Simulation summary

## the gas-phase ion-pair formation e⁻ + La(SiH3)Cl2 → La(SiH3)Cl⁺ + Cl⁻ + e⁻
PBE0-D3(BJ)//ωB97X-D3(BJ) results
remark: not checked against measurements
thermodynamic threshold (T = 0 K): 7.49 eV

## gas-phase dissociative ionization e⁻ + GaMe2(SMe) → GaMe2 + SMe⁺ + 2 e⁻
B2GP-PLYP-D3(BJ)//ωB97X-D3(BJ) results
remark: not checked against measurements
thermodynamic threshold (T = 0 K): 12.72 eV

## reaction InHF2(g) + e⁻ → InHF⁺(g) + F(g) + 2e⁻
r2SCAN-D4//ωB97X-D3(BJ) results
remark: not checked against measurements
thermodynamic threshold (T = 0 K): 12.49 eV

## gas-phase dissociative ionization e⁻ + TaMe4 → TaMe3⁺ + CH3 + 2 e⁻
r2SCAN-D4//ωB97X-D3(BJ) results
remark: not checked against measurements; a structure keeps a stray imaginary mode
thermodynamic threshold (T = 0 K): 8.95 eV